Computed values

When CoTi2Al (R3m, #160) is calculated with PET-OMat-S (machine-learned potential), the lowest zone-center optical phonon frequency (negative if imaginary) is 85.10 1/cm.
When CuInPI (I212121) (-3% biaxial strain in the (100) plane) is calculated with LDA, the strain-induced change in total energy is 8.259 meV per atom and the avg. in-plane stress (+ = tension) is -1.770 GPa.
We ran r²SCAN+rVV10 on Ge2Ga2Te5 (P-3m1, #164) (+2.4% (0001) biaxial strain, out-of-plane dimension fixed) (remark: doubtful) and found that its strain-induced change in total energy is 10.10 meV per atom.
When an ultrathin sheet of ordered ZnSe0.75Te0.25 is calculated with HSE06 (remark: doubtful), the CBM depth below vacuum is 3.11 eV.
When Tl2CrMnCl6 (P4/mmm, #123) (uniaxially strained by -3% along [100]) is calculated with RPBE, the total magnetic moment per atom is 0.90 μB per atom.
When Ta2CoCu (Amm2, #38) is calculated with PET-OMat-S (machine-learned potential) (remark: doubtful: it relaxed to a cell whose proportions differ from the given one's by over 8%), the lowest zone-center optical phonon frequency (negative if imaginary) is 87.00 1/cm.
When Ta2Ti2CN (Pm, #6) is calculated with MACE-MPA-0 (machine-learned potential), the bulk modulus B is 214 GPa.
We ran rev-vdW-DF2 on Al2CTe (R3m, #160) (shear strain of +3% between the [1-100] and [0001] directions) and found that its lowest zone-center optical phonon frequency (negative if imaginary) is 109.6 1/cm.